First-principles data

Within ωB97X-D3(BJ), the gas-phase ligand exchange Zn(C2H5)2 + AlI3 → Zn(C2H5)I + Al(C2H5)I2 is found to have a r(Zn–I) for the bond formed in the first product of 2.42 angstrom, a Mayer bond order between the newly bonded Zn and I atoms in the first product of 1.10, a Zn Hirshfeld charge (first product) of 0.45 e, an Al-C bond length in the second product (bond formed by the reaction) of 1.94 angstrom, an Al-C Mayer BO (bond formed, product 2) of 1.09 and a Hirshfeld (stockholder) charge on the second product's Al atom of 0.43 e.